First-principles data

[r2SCAN with a full core hole] amorphous oxide with a metal composition of In:Ga:Zn = 1:1:2, O atom (neighbours Zn at 1.90 Å (which has 4 O), Zn at 2.02 Å (4 O), In at 2.11 Å (6 O), In at 2.20 Å (6 O)), quenched, defect-free, sample ID 7, 1 eV broadening applied, energy calibrant: measured ZnO peak (remark: not checked against measurements; a learned potential made the glass): X-ray absorption cross-section σ at O K-edge peak 1 of 2 = 0.95 Mb, O K-edge XAS peak cross-section (peak 2 of 2) = 1.03 Mb
[LAK with a full core hole on r2SCAN geometries] amorphous In-Ga oxide (In:Ga = 3:1), O atom (neighbours In at 2.06 Å (which has 6 O), In at 2.06 Å (5 O), In at 2.17 Å (6 O)), defect-free, quenched sample 8, 1 eV broadening, energy scale calibrated to ZnO's measured peak (remark: not checked against measurements; a learned potential made the glass): X-ray absorption cross-section σ at O K-edge peak 1 of 3 = 0.87 Mb, O K-edge XAS peak cross-section (peak 2 of 3) = 0.79 Mb, absolute height of the 3rd of 3 oxygen K-edge absorption peaks = 0.42 Mb
[r2SCAN with a full core hole] indium zinc oxide (amorphous, 5 In per 1 Zn), O atom (neighbours In at 2.14 Å (which has 5 O), In at 2.18 Å (6 O), In at 2.18 Å (6 O), In at 2.37 Å (6 O); 3.35 Å from the defect) at an O vacancy (charge +2; the missing O was bonded to 2 In and 1 Zn; nearest metals Zn at 2.1 Å, In at 2.5 Å, In at 2.5 Å, Zn at 2.6 Å and In at 3.4 Å), spectrum broadened by 1 eV, photon energies calibrated using the experimental ZnO peak (remark: not checked against measurements; a learned potential made the glass): X-ray absorption cross-section σ at O K-edge peak 1 of 3 = 1.00 Mb, O K-edge XAS peak cross-section (peak 2 of 3) = 0.75 Mb, absolute height of the 3rd of 3 oxygen K-edge absorption peaks = 0.35 Mb
[r2SCAN with half a core hole] low-density a-InGaZnO4 model with ρ = 5.53 g·cm⁻³, O atom (neighbours Ga at 1.90 Å (which has 5 O), In at 2.06 Å (5 O), In at 2.18 Å (6 O)), quenched, defect-free, sample ID 6, 1 eV broadening applied, energy calibrant: measured ZnO peak (remark: not checked against measurements; a learned potential made the glass): X-ray absorption cross-section σ at O K-edge peak 1 of 2 = 0.91 Mb, O K-edge XAS peak cross-section (peak 2 of 2) = 1.02 Mb
[LAK with a full core hole on r2SCAN geometries] amorphous oxide with a metal composition of In:Ga:Zn = 4:2:3, O atom (neighbours Ga at 1.90 Å (which has 4 O), Zn at 1.96 Å (4 O), In at 2.13 Å (5 O), Zn at 2.14 Å (4 O); 2.1 Å from the defect) at an O vacancy (charge +2; the missing O was bonded to 1 Ga and 2 Zn; nearest metals Zn at 2.0 Å, Ga at 2.1 Å, Zn at 2.3 Å, In at 3.5 Å and Ga at 3.6 Å), spectrum broadened by 1 eV, photon energies calibrated using the experimental ZnO peak (remark: not checked against measurements; a learned potential made the glass): X-ray absorption cross-section σ at O K-edge peak 1 of 3 = 1.11 Mb, O K-edge XAS peak cross-section (peak 2 of 3) = 0.62 Mb, absolute height of the 3rd of 3 oxygen K-edge absorption peaks = 0.55 Mb
[LAK with a full core hole on r2SCAN geometries] amorphous Ga-Zn oxide (Ga:Zn = 5:1), O atom (neighbours Ga at 1.85 Å (which has 4 O), Ga at 1.87 Å (5 O), Zn at 2.08 Å (4 O)), defect-free, quenched sample 2, 1 eV broadening, energy scale calibrated to ZnO's measured peak (remark: not checked against measurements; a learned potential made the glass): X-ray absorption cross-section σ at O K-edge peak 1 of 2 = 1.24 Mb, O K-edge XAS peak cross-section (peak 2 of 2) = 1.04 Mb
[r2SCAN with a full core hole] indium zinc oxide (amorphous, 2 In per 1 Zn), O atom (neighbours In at 2.07 Å (which has 5 O), In at 2.10 Å (5 O), In at 2.13 Å (5 O); 2.63 Å from the defect) at an O vacancy (charge 0; the missing O was bonded to 3 In and 1 Zn; nearest metals In at 1.6 Å, In at 2.1 Å, In at 2.4 Å, Zn at 2.7 Å and In at 3.7 Å), spectrum broadened by 1 eV, photon energies calibrated using the experimental ZnO peak (remark: not checked against measurements; a learned potential made the glass; it may ionize in a larger cell): X-ray absorption cross-section σ at O K-edge peak 1 of 3 = 1.00 Mb, O K-edge XAS peak cross-section (peak 2 of 3) = 0.69 Mb, absolute height of the 3rd of 3 oxygen K-edge absorption peaks = 0.42 Mb
[r2SCAN with a full core hole] indium gallium oxide (amorphous, 1 In per 5 Ga), O atom (neighbours Ga at 1.83 Å (which has 4 O), Ga at 1.84 Å (4 O), Ga at 1.95 Å (5 O)), quenched, defect-free, sample ID 7, 1 eV broadening applied, energy calibrant: measured ZnO peak (remark: not checked against measurements; a learned potential made the glass): X-ray absorption cross-section σ at O K-edge peak 1 of 4 = 1.16 Mb, O K-edge XAS peak cross-section (peak 2 of 4) = 0.70 Mb, absolute height of the 3rd of 4 oxygen K-edge absorption peaks = 0.84 Mb, O K-edge absorption cross section at the 4th of 4 peaks = 0.53 Mb
[r2SCAN with half a core hole] amorphous Ga-Zn oxide (Ga:Zn = 1:1), O atom (neighbours Ga at 1.85 Å (which has 4 O), Ga at 1.89 Å (4 O), Ga at 1.98 Å (3 O); 3.07 Å from the defect) at an O vacancy (charge 0; the missing O was bonded to 1 Ga and 3 Zn; nearest metals Zn at 1.6 Å, Ga at 1.6 Å, Zn at 1.8 Å, Ga at 3.0 Å and Zn at 3.0 Å), 1 eV broadening, energy scale calibrated to ZnO's measured peak (remark: not checked against measurements; a learned potential made the glass): O K-edge peak absorption cross section (single peak) = 1.33 Mb
[r2SCAN with a full core hole] indium zinc oxide (amorphous, 1 In per 2 Zn), O atom (neighbours Zn at 1.97 Å (which has 4 O), In at 2.09 Å (5 O), In at 2.17 Å (6 O), In at 2.28 Å (5 O)), quenched, defect-free, sample ID 6, 1 eV broadening applied, energy calibrant: measured ZnO peak (remark: not checked against measurements; a learned potential made the glass): X-ray absorption cross-section σ at O K-edge peak 1 of 2 = 0.73 Mb, O K-edge XAS peak cross-section (peak 2 of 2) = 1.14 Mb
[r2SCAN with a full core hole] amorphous oxide with a metal composition of In:Ga:Zn = 1:4:1, O atom (neighbours Ga at 1.81 Å (which has 4 O), Zn at 2.03 Å (4 O), In at 2.12 Å (6 O)), quenched, defect-free, sample ID 6, 1 eV broadening applied, energy calibrant: measured ZnO peak (remark: not checked against measurements; a learned potential made the glass): X-ray absorption cross-section σ at O K-edge peak 1 of 2 = 1.13 Mb, O K-edge XAS peak cross-section (peak 2 of 2) = 0.74 Mb
[r2SCAN with a full core hole] amorphous In-Ga oxide (In:Ga = 2:1), O atom (neighbours Ga at 1.84 Å (which has 4 O), In at 2.14 Å (6 O), In at 2.15 Å (5 O)), defect-free, quenched sample 3, 1 eV broadening, energy scale calibrated to ZnO's measured peak (remark: not checked against measurements; a learned potential made the glass): X-ray absorption cross-section σ at O K-edge peak 1 of 3 = 1.29 Mb, O K-edge XAS peak cross-section (peak 2 of 3) = 0.94 Mb, absolute height of the 3rd of 3 oxygen K-edge absorption peaks = 0.54 Mb
[LAK with a full core hole on r2SCAN geometries] gallium zinc oxide (amorphous, 2 Ga per 1 Zn), O atom (neighbours Ga at 1.80 Å (which has 4 O), Zn at 1.91 Å (4 O), Ga at 1.99 Å (5 O)), quenched, defect-free, sample ID 3, 1 eV broadening applied, energy calibrant: measured ZnO peak (remark: not checked against measurements; a learned potential made the glass): X-ray absorption cross-section σ at O K-edge peak 1 of 4 = 0.82 Mb, O K-edge XAS peak cross-section (peak 2 of 4) = 0.83 Mb, absolute height of the 3rd of 4 oxygen K-edge absorption peaks = 0.66 Mb, O K-edge absorption cross section at the 4th of 4 peaks = 0.51 Mb
[LAK with a full core hole on r2SCAN geometries] amorphous In-Ga-Zn oxide (In:Ga:Zn = 2:1:2), O atom (neighbours Ga at 1.88 Å (which has 5 O), Zn at 2.04 Å (4 O), In at 2.18 Å (4 O), In at 2.25 Å (6 O); 2.43 Å from the defect) at an O vacancy (charge +2; the missing O was bonded to 2 In and 1 Zn; nearest metals In at 1.7 Å, In at 2.4 Å, Zn at 2.8 Å, Ga at 3.1 Å and Zn at 3.5 Å), 1 eV broadening, energy scale calibrated to ZnO's measured peak (remark: not checked against measurements; a learned potential made the glass): X-ray absorption cross-section σ at O K-edge peak 1 of 2 = 1.15 Mb, O K-edge XAS peak cross-section (peak 2 of 2) = 1.04 Mb
[r2SCAN with half a core hole] indium zinc oxide (amorphous, 1 In per 3 Zn), O atom (neighbours Zn at 1.99 Å (which has 4 O), In at 2.11 Å (6 O), Zn at 2.16 Å (5 O), In at 2.20 Å (6 O)), quench 5, defect-free, rearranged to lower energy, 1 eV broadening, energies calibrated to expt. ZnO peak (remark: not checked against measurements; a learned potential made the glass): X-ray absorption cross-section σ at O K-edge peak 1 of 2 = 1.02 Mb, O K-edge XAS peak cross-section (peak 2 of 2) = 1.18 Mb
[r2SCAN with a full core hole] am-Ga2O3, O atom (neighbours Ga at 1.83 Å (which has 4 O), Ga at 1.89 Å (5 O), Ga at 2.01 Å (6 O)), quenched, defect-free, sample ID 6, 1 eV broadening applied, energy calibrant: measured ZnO peak (remark: not checked against measurements; a learned potential made the glass): X-ray absorption cross-section σ at O K-edge peak 1 of 2 = 1.20 Mb, O K-edge XAS peak cross-section (peak 2 of 2) = 0.89 Mb
[r2SCAN with a full core hole] amorphous oxide with a metal composition of In:Ga:Zn = 5:1:3, O atom (neighbours In at 2.07 Å (which has 5 O), In at 2.18 Å (6 O), In at 2.23 Å (5 O), In at 2.47 Å (6 O)), quenched, defect-free, sample ID 6, 1 eV broadening applied, energy calibrant: measured ZnO peak (remark: not checked against measurements; a learned potential made the glass): X-ray absorption cross-section σ at O K-edge peak 1 of 4 = 0.91 Mb, O K-edge XAS peak cross-section (peak 2 of 4) = 0.70 Mb, absolute height of the 3rd of 4 oxygen K-edge absorption peaks = 0.72 Mb, O K-edge absorption cross section at the 4th of 4 peaks = 0.38 Mb
[r2SCAN with half a core hole] am-In2O3, O atom (of a hydroxyl; neighbours In at 2.19 Å (which has 5 O), In at 2.31 Å (6 O), In at 2.47 Å (5 O); H at 0.974 Å; 0.97 Å from the defect) at interstitial H (charge +1; as a hydroxyl; nearest metals In at 2.6 Å, In at 2.7 Å, In at 3.1 Å, In at 3.3 Å and In at 3.4 Å), spectrum broadened by 1 eV, photon energies calibrated using the experimental ZnO peak (remark: not checked against measurements; a learned potential made the glass; includes a lasting rearrangement of the glass): X-ray absorption cross-section σ at O K-edge peak 1 of 4 = 0.77 Mb, O K-edge XAS peak cross-section (peak 2 of 4) = 0.78 Mb, absolute height of the 3rd of 4 oxygen K-edge absorption peaks = 1.29 Mb, O K-edge absorption cross section at the 4th of 4 peaks = 0.48 Mb
[LAK with a full core hole on r2SCAN geometries] amorphous In-Ga-Zn oxide (In:Ga:Zn = 3:2:1), mean spectrum of 8 random O atoms, defect-free, quenched sample 4, 1 eV broadening, energy scale calibrated to ZnO's measured peak (remark: not checked against measurements; a learned potential made the glass): O K-edge peak absorption cross section (single peak) = 0.98 Mb
[r2SCAN with half a core hole] amorphous Ga-Zn oxide (Ga:Zn = 1:2), O atom (neighbours Zn at 1.88 Å (which has 4 O), Zn at 1.89 Å (4 O), Zn at 1.90 Å (5 O)), defect-free, quenched sample 1, 1 eV broadening, energy scale calibrated to ZnO's measured peak (remark: not checked against measurements; a learned potential made the glass): X-ray absorption cross-section σ at O K-edge peak 1 of 2 = 1.15 Mb, O K-edge XAS peak cross-section (peak 2 of 2) = 0.50 Mb
[LAK with a full core hole on r2SCAN geometries] amorphous oxide with a metal composition of In:Ga:Zn = 1:3:2, O atom (neighbours Ga at 1.96 Å (which has 5 O), Zn at 2.04 Å (5 O), In at 2.11 Å (6 O), Ga at 2.16 Å (5 O)), quenched, defect-free, sample ID 8, 1 eV broadening applied, energy calibrant: measured ZnO peak (remark: not checked against measurements; a learned potential made the glass): X-ray absorption cross-section σ at O K-edge peak 1 of 4 = 0.93 Mb, O K-edge XAS peak cross-section (peak 2 of 4) = 0.76 Mb, absolute height of the 3rd of 4 oxygen K-edge absorption peaks = 0.56 Mb, O K-edge absorption cross section at the 4th of 4 peaks = 0.46 Mb
[r2SCAN with a full core hole] indium zinc oxide (amorphous, 1 In per 5 Zn), O atom (neighbours Zn at 1.96 Å (which has 4 O), Zn at 1.97 Å (4 O), Zn at 2.08 Å (4 O), Zn at 2.18 Å (3 O); 2.72 Å from the defect) at an O vacancy (charge 0; the missing O was bonded to 4 Zn; nearest metals Zn at 1.4 Å, Zn at 1.7 Å, Zn at 2.1 Å, Zn at 2.5 Å and Zn at 3.6 Å), spectrum broadened by 1 eV, photon energies calibrated using the experimental ZnO peak (remark: not checked against measurements; a learned potential made the glass): X-ray absorption cross-section σ at O K-edge peak 1 of 2 = 1.21 Mb, O K-edge XAS peak cross-section (peak 2 of 2) = 0.52 Mb
[r2SCAN with a full core hole] amorphous oxide with a metal composition of In:Ga:Zn = 2:1:1, O atom (neighbours Ga at 1.82 Å (which has 5 O), In at 2.15 Å (6 O), In at 2.30 Å (6 O), In at 2.53 Å (6 O)), quenched, defect-free, sample ID 8, 1 eV broadening applied, energy calibrant: measured ZnO peak (remark: not checked against measurements; a learned potential made the glass): X-ray absorption cross-section σ at O K-edge peak 1 of 3 = 1.21 Mb, O K-edge XAS peak cross-section (peak 2 of 3) = 0.82 Mb, absolute height of the 3rd of 3 oxygen K-edge absorption peaks = 0.40 Mb
[LAK with a full core hole on r2SCAN geometries] indium gallium oxide (amorphous, 1 In per 2 Ga), O atom (neighbours Ga at 1.85 Å (which has 4 O), Ga at 1.87 Å (4 O), Ga at 1.91 Å (4 O); 2.35 Å from the defect) at an O vacancy (charge +2; the missing O was bonded to 4 Ga; nearest metals Ga at 2.1 Å, Ga at 2.1 Å, Ga at 2.1 Å, Ga at 2.2 Å and Ga at 3.3 Å), spectrum broadened by 1 eV, photon energies calibrated using the experimental ZnO peak (remark: not checked against measurements; a learned potential made the glass): X-ray absorption cross-section σ at O K-edge peak 1 of 4 = 1.00 Mb, O K-edge XAS peak cross-section (peak 2 of 4) = 0.91 Mb, absolute height of the 3rd of 4 oxygen K-edge absorption peaks = 0.79 Mb, O K-edge absorption cross section at the 4th of 4 peaks = 0.53 Mb